Calculated properties

- one Cu atom on free-standing monolayer 1H-WS2 with O in place of one S of the upper face, where it lands from above, in a periodic sheet of 81 atoms: r2SCAN+rVV10 HOMO level, with the atom-side vacuum level as zero -4.37 eV, ε_LUMO relative to E_vac on the atom's side -4.04 eV
- free-standing monolayer 1H-MoS2 with two S vacancies, one in each face and as close as they can be, at 2% biaxial tension, simulation cell: periodic layer of 79 atoms: r2SCAN+rVV10 highest occupied level relative to vacuum -5.95 eV, LUMO energy relative to the vacuum level -5.02 eV
- single Y atom on freestanding 1T-PtSe2 monolayer with one Se vacancy in the top Se layer, adsorbed state reached from the upper face, periodic substrate layer of 47 atoms: HSE06+rVV10 on r2SCAN+rVV10 geometries HOMO level, with the atom-side vacuum level as zero -5.34 eV, ε_LUMO relative to E_vac on the atom's side -4.98 eV
- one Cs atom on a free-standing trigonal-prismatic (1H) WSe2 monolayer missing one Se atom from its upper face, adsorbed state reached from the upper face, periodic substrate layer of 80 atoms: r2SCAN+rVV10 HOMO level, with the atom-side vacuum level as zero -3.82 eV, ε_LUMO relative to E_vac on the atom's side -3.18 eV